First-principles data

| Compound | Functional | Remark | Work per unit area to separate the interface into two free surfaces [J/m²] |
|---|---|---|---|
| P4/mmm FePt(001) on F-43m CdS(100) | r2SCAN+rVV10 | this method failed a lab check: work of separation | 2.54 |